DFT results

[r²SCAN] Cu2Al2Se3S [C2], gap: own, wavelength: 589, thickness: 500: theoretical optical absorption edge minus bandgap = 0.15 eV, theoretical E_P at the smallest direct gap = 1.48 eV, n(589 nm) = 2.53, birefringence Δn at 589 nm = 0.038
[an independent-particle absorption spectrum (r2SCAN, shifted to HSE06's gap)] BiMg2VO6 [Cmcm, No. 63], gap: HSE06, wavelength: 589, thickness: 500: theoretical optical absorption edge minus bandgap = 0.01 eV, n(589 nm) = 2.05, birefringence Δn at 589 nm = 0.062